Calculated properties

HfRu(110) [Pm-3m] on an YVO4(100) [I4_1/amd] substrate by r2SCAN+rVV10 → minimum distance across the interface d_min 2.04 Å, interface dipole barrier -0.123 eV
HfN(100) [Fm-3m] on a Pd5B2(201) [C2/c] substrate by r2SCAN+rVV10 → separation work 3.00 J m⁻², minimum distance across the interface d_min 2.26 Å, work function difference (film minus the substrate) -2.70 eV
Ge(100)–NbGe2 interface by r2SCAN with HSE06 band edges → n-SBH 0.626 eV, p-SBH 0.0267 eV
β-AlInxGa1−xO3 (x = 0.5)/β-AlxIn1−xGaO3 (x = 0.5) heterojunction on a (010) β-Al0.25In0.5Ga1.25O3 substrate by a dielectric-dependent hybrid + SOC (remark: this method failed a lab check: barrier for holes) → valence band offset E_v(first layer) − E_v(second layer) -0.217 eV